Computed values

transition-state structure for O diffusing into ZrSi$_{2}$(021) (Si termination), axes c < a < b, the most weakly bound atom of an adsorbed layer of 4.9 O atoms/nm² (3 per cell), with the others left on the surface, between its most stable site on the surface and that up to 2.58 Å deep; rev-vdW-DF2; z(O) − z(top atoms of clean surface): -2.33 Å; O–Si NN distance: 1.78 Å; O–Zr NN distance: 2.21 Å; nearest-neighbor O–O distance between this atom and the rest of the layer: 3.44 Å; Bader net atomic charge Q(O): -1.59 e